Simulation summary

PBEsol run on Cu, Zr–vacancy pair, in the lowest-lying minimum on its diffusion path (remark: this method missed its lab check) finished: trace of the relaxation volume tensor = 5.7 Å3
r²SCAN run on zincblende Si0.5Ge0.5, pair made of P replacing Ge and interstitial H, alloy with ordered site occupancies, energetically preferred defect structure taken separately for each charge (remark: not checked against measurements) finished: relaxation volume in charge state 0 = -0.1 Å3, dE_f/dε for biaxial strain in the (001) plane, tension positive, q = 0 = 0 meV/%, strain sensitivity of the defect formation energy under [110] uniaxial tensile stress, signed minimum over orientations (q = 0) = -15 meV/%, rate of change of the formation energy with uniaxial-stress tensile strain along [110], q = 0, highest value over orientations = 15 meV/%
DD-r2SCAN run on 4H-CSi, Be replacing Si, ground-state structure at each charge state q (remark: not checked against measurements) finished: relaxation volume (charge state -1, electron reservoir at the VBM) = 0.2 Å3, defect relaxation volume in charge state -1 at EF = E_CBM = -0.3 Å3, strain derivative of the defect formation energy, dE_f/dε, for biaxial tension in the (001) plane, q = -1, EF at the VBM = 35 meV/%, strain derivative of the defect formation energy for uniaxial stress along [100] (tensile strain positive), charge state -1, EF at the VBM, minimum over defect orientations = 2 meV/%, maximum strain derivative of the defect formation energy over orientations, uniaxial tension along [100], charge state -1, Fermi level at the VBM = 20 meV/%
HSE06 run on diamond cubic Si (Fd-3m), Mn on Si's site, in its lowest form at each charge finished: relaxation volume (charge state -1, electron reservoir at the VBM) = 5.9 Å3, defect relaxation volume in charge state -1 at EF = E_CBM = 8.7 Å3, lowest (most negative or least positive) strain derivative of the formation energy among defect orientations, (001) biaxial tension, charge state -1, Fermi level at the valence band maximum = -126 meV/%, max. slope of formation energy vs. (001) biaxial tensile strain across orientational variants of the defect, q = -1, EF = VBM = -5 meV/%, strain derivative of the defect formation energy for uniaxial stress along [110] (tensile strain positive), charge state -1, EF at the VBM, minimum over defect orientations = -59 meV/%, maximum strain derivative of the defect formation energy over orientations, uniaxial tension along [110], charge state -1, Fermi level at the VBM = -2 meV/%
DD-r2SCAN run on bixbyite In2O3, W replacing In, ground-state structure at each charge state q (remark: not checked against measurements) finished: relaxation volume (charge state +3, electron reservoir at the VBM) = 0.8 Å3, defect relaxation volume in charge state +3 at EF = E_CBM = 17.9 Å3, lowest (most negative or least positive) strain derivative of the formation energy among defect orientations, (001) biaxial tension, charge state +3, Fermi level at the valence band maximum = -22 meV/%, max. slope of formation energy vs. (001) biaxial tensile strain across orientational variants of the defect, q = +3, EF = VBM = -3 meV/%, strain derivative of the defect formation energy for uniaxial stress along [110] (tensile strain positive), charge state +3, EF at the VBM, minimum over defect orientations = -8 meV/%, maximum strain derivative of the defect formation energy over orientations, uniaxial tension along [110], charge state +3, Fermi level at the VBM = -1 meV/%
HSEsol run on InGaZnO4 (P2/m), Li on Zn's site next to Sn on In's site, with its cations ordered, in its lowest form at each charge (remark: not checked against measurements) finished: relaxation volume in charge state 0 = -4.0 Å3, dE_f/dε for biaxial strain in the (001) plane, tension positive, q = 0 = 52 meV/%, ∂E_form/∂ε for [100] uniaxial loading with free lateral relaxation, tensile strain positive, charge 0 = 13 meV/%
r²SCAN run on monoclinic HfO2, pair made of F replacing O and the O vacancy, ground-state structure at each charge state q (remark: the pair may not be bound; not checked against measurements) finished: relaxation volume (charge state +3, electron reservoir at the VBM) = 0.1 Å3, defect relaxation volume in charge state +3 at EF = E_CBM = 2.7 Å3, strain derivative of the defect formation energy, dE_f/dε, for biaxial tension in the (001) plane, q = +3, EF at the VBM = 21 meV/%, ∂E_form/∂ε for [100] uniaxial loading with free lateral relaxation, tensile strain positive, charge +3, Fermi energy at the VBM = 84 meV/%
DD-r2SCAN run on bixbyite O3Y2, pair made of Al replacing Y and interstitial H, ground-state structure at each charge state q (remark: not checked against measurements) finished: relaxation volume (charge state +2, electron reservoir at the VBM) = -5.1 Å3, defect relaxation volume in charge state +2 at EF = E_CBM = 4.2 Å3